{"compound": "gaseous Ir(OH)", "system": "name: hydroxoiridium", "method": "PBE0-D3(BJ)//ωB97X-D3(BJ)", "remark": "not checked against measurements", "adiabatic ionization potential [eV]": 8.64}
{"compound": "amorphous phase of InGaZnO4 (270 K/ps quench)", "system": "O atom (neighbours Zn at 1.92 Å (which has 3 O), Zn at 1.95 Å (4 O), Zn at 2.05 Å (5 O), In at 2.16 Å (6 O); 2.74 Å from the defect) at interstitial H (charge -1; as H on metal; nearest metals Zn at 1.7 Å, In at 1.8 Å, Ga at 2.5 Å, Zn at 3.3 Å and Zn at 3.3 Å)", "method": "LAK ΔSCF on r²SCAN geometries", "remark": "not checked against measurements; a learned potential made the glass; usually not the lowest form at this charge; without the cell's charged background, about 0.2 eV higher per unit of positive charge", "E_B(O 1s) − ⟨E_B(O 1s, defect-free film)⟩ [eV]": -0.27}
{"compound": "tetragonal P42/nmc Hf0.5Zr0.5O2 with Ga and Ta substituting 3.12% and 3.12% of the cations, respectively", "system": "zero pressure, one Hf15Zr15GaTaO64 SQS", "method": "r²SCAN", "remark": "the same calculation in r2SCAN+rVV10 missed its lab check", "average low-frequency dielectric constant at constant strain": 66.9, "lowest principal clamped static permittivity ε^S": 17.9, "intermediate principal clamped static permittivity ε^S": 66.7, "highest principal static k value at fixed strain": 116.1}
{"compound": "C-type yttrium(III) oxide", "system": "Al_Y-V_Y, at the energy minimum of the migration path", "method": "GGA-PBEsol", "remark": "a rival form or path lies close; not checked against measurements", "charge-state -3 relaxation volume, Fermi level pinned to the valence band edge [Å^3]": 4.4, "defect relaxation volume in charge state -3 at E_F = E_CBM [Å^3]": -7.9}
{"compound": "perovskite (SrTiO3)_8 containing 3 substitutional Ca at Sr positions", "system": "single quasirandom supercell, fully relaxed at zero pressure, Pm phase, pseudocubic lattice parameters a ≤ b ≤ c", "method": "GGA-PBEsol", "remark": "not checked against measurements", "unit-cell edge length a [Å]": 3.850, "cell length b [Å]": 3.869, "c-axis length [Å]": 3.875, "volume per formula unit [Å^3]": 57.72}
{"compound": "gaseous SiF2(NEtMe)⁻", "system": "singlet, anion of: (ethylmethylamido)difluorosilicon", "method": "ωB97X-D3(BJ)", "Hirshfeld charge on Si [e]": -0.03, "partial charge per F atom (Hirshfeld) [e]": -0.30, "q_Hirshfeld(NEtMe) [e]": -0.36}
{"compound": "RuAl", "space_group": "Pm-3m", "system": "Au on Al's site, rich limits set by the pure elements or spontaneous vacancies, ignoring other compounds", "method": "PBEsol on r²SCAN geometries", "remark": "not checked against measurements", "E_sol(Au), Ru-rich, μ_Au = E_bulk(Au) [eV]": 1.33, "E_sol(Au), Al-rich, μ_Au = E_bulk(Au) [eV]": 2.58}
{"compound": "MoCp2Cl2 adsorbed on Mo(110)", "method": "optB88-vdW//rev-vdW-DF2", "remark": "the same calculation in rev-vdW-DF2 missed its lab check; some starts fell apart, so it may be short-lived", "E_ads (negative if bound) [eV]": -3.09, "formation energy referenced to solid Mo and gas-phase CH4, HCl and H2 [eV]": 7.53}